{"compound": "S-decorated N vacancy near the SiO₂/Si₃N₄ interface", "system": "1.1 Å deep in a-SiO₂, measured from interface 1", "method": "HISS", "remark": "one site in one model; the defect moves or rebonds away from this site; its rebonding leaves an atom further out short of a bond; not checked against measurements", "detachment energy of sulfur as a free atom, with the charge state staying at +1 [eV]": 3.02, "detachment energy of sulfur as a free atom, with the charge state staying at 0 [eV]": 2.28, "detachment energy of sulfur as a free atom, with the charge state staying at -1 [eV]": 2.61, "E_bind of S (isolated-atom reference, positive = stable against loss of the atom), EF at the amorphous Si₃N₄ VBM [eV]": 3.02, "binding energy Eb referenced to an isolated S atom, positive for a bound state, for the Fermi level at the middle of the amorphous Si₃N₄ band gap [eV]": 2.86, "S binding energy with EF at the conduction band edge of a-Si₃N₄ (free-atom reference, positive = bound) [eV]": 2.61}